{"compound": "amorphous InGaZnO4 cooled from the melt at 3 K/ps", "system": "Ga atom (neighbours O at 1.79, 1.84, 1.89 and 1.95 Å; H at 2.09 Å; nearest metal Ga at 2.90 Å; 2.09 Å from the defect) at interstitial H (charge 0; as H on metal; nearest metals Zn at 1.8 Å, Ga at 2.1 Å, Ga at 2.4 Å, Ga at 2.6 Å and Ga at 3.3 Å)", "method": "HSE06 on r²SCAN geometries", "remark": "a learned potential made the glass; the structure isn't a minimum in HSE06; this form is never the stable one in HSE06", "local s spin magnetization inside the PAW sphere [electrons]": -0.006, "spin-up minus spin-down p occupancy of the atom's PAW sphere [electrons]": -0.007, "d spin density integrated over the atom's PAW sphere [electrons]": 0.006}